Simulation summary

With r2SCAN, we obtain for S on O's site next to a vacancy of O in α-quartz SiO2 (space group P3221) (net spin 1 μB at charge -1 and 0 μB at charge -2, in a metastable form at charge -1) (remark: the same atoms are lower as another defect; it has rearranged away from the named sites; one vibration describes it poorly; such barriers missed their lab check, and real ones can be far lower) a classical e⁻ capture barrier (CCD curve crossing, q_initial = -1) of 0.75 eV.

With PBEsol, we obtain for the band of the Si-H stretch of SiH bonded to Ge and two Si (one mode per cell) at the reacting site after the step Si2H6(g) → Si2H5* + H* (at the two atoms of one dimer (bare Si and bare Ge)) on H/Si(001)-(2×1) (fully covered apart from the reacting sites) (in-plane cell area of 2.4 nm²) (remark: the product may have lower forms) an avg. bond length (stretching bonds) of 1.506 Å.